Computed values

Within DFT (r2SCAN), the magnesium cadmium zinc sulfide Mg2CdZn2S5 (space group I-4m2) (+3% biaxial strain in the (001) plane, other dimensions held) is found to have a calculated bandgap energy of 2.6 eV.